DFT results

formula	system	theory	Be-I distance [Å]
gaseous BeI⁺	singlet, cation of: beryllium monoiodide	ωB97X-D3(BJ)	2.068
gaseous BeI	name: beryllium monoiodide	ωB97X-D3(BJ)	2.184